Simulation summary

We ran the spin-polarised Bethe-Salpeter equation (on G0W0's levels from HSE06) on vanadium(II) oxide (Pmmn) and found that its energy of the lowest d-d exciton by the Bethe-Salpeter equation is 1.50 eV. We ran the spin-polarised Bethe-Salpeter equation (on G0W0's levels from HSE06) on orthorhombic CrVO4 (Cmcm) and found that its energy of the lowest d-d exciton by the Bethe-Salpeter equation is 1.96 eV. When CaV4O9 (P4/n) is calculated with the spin-polarised Bethe-Salpeter equation (on G0W0's levels from HSE06), the energy of the lowest d-d exciton by the Bethe-Salpeter equation is 1.55 eV.